excess hydrogen atom in a-Mo2C, energetically most favourable site in one cell, with molybdenum neighbours 1.81, 1.88 and 2.00 Å away, ZPVE omitted by DFT (r2SCAN) (remark: not checked against measurements; a learned potential made the glass) => energy change per atom on dissolving from H2 gas into the most stable site -0.12 eV
excess hydrogen atom in a-Ti60Ni40, before zero-point correction, for one supercell, atom in its lowest-energy position 1.88 Å, 1.90 Å, 1.92 Å and 1.93 Å from four nearby Ti atoms by RPBE on rescaled r²SCAN geometries (remark: the same calculation in r2SCAN missed its lab check on diffusion barriers; a learned potential made the glass) => energy change per atom on dissolving from H2 gas into the most stable site -0.55 eV